Simulation summary

Formula & Case & Theory & Remark & Result \\
\hline
interstitial O near the Si(110)/SiO₂ interface & within amorphous SiO₂, 4.8 Å off interface 1, attached to 2 Si in charge state q = 0, to 2 Si in charge state q = -2 & HSE06 & one site in one model; the defect moves or rebonds away from this site; not converged with the cell's size; its depth differs with its charge; this method missed its lab check & effective Hubbard correlation energy U of the defect at charge -1 -1.58 eV \\
Sn-doped GaAs (F-43m, 6.25% of As sites substituted, 1.4×10²¹ cm⁻³) & periodic dopants in charge state q = 0, undoped lattice parameters from r2SCAN, w/o SOC & r2SCAN & the same calculation in HSE06 missed its lab check; the mass is rough, as the band is strongly mixed & optical (conductivity) effective mass of holes 0.425 m0; unscreened plasma energy ħω_p 2.11 eV \\
non-crystalline Ga-Zn oxide of metal composition Ga:Zn = 1:1 & O atom (neighbours Ga at 1.87 Å (which has 4 O), Ga at 1.88 Å (4 O), Ga at 2.07 Å (5 O)), sample 4, generated by quenching, no defect introduced, smeared by 1 eV, energy axis anchored to the peak position measured for ZnO & r2SCAN with a full core hole & not checked against measurements; a learned potential made the glass & X-ray absorption cross section at the single peak of the oxygen K edge 1.68 Mb \\
zincite (ZnO) & silver–silicon defect pair (Ag_Zn–Si_Zn), charge +2, spin 1/2, about C1 symmetry, nucleus: Zn with 4 O at 1.96 to 1.98 Å, 3.1 Å from the atom with the most spin & r2SCAN on HSE06 geometries & - & Voronoi spin population of the atom 0.014 electrons \\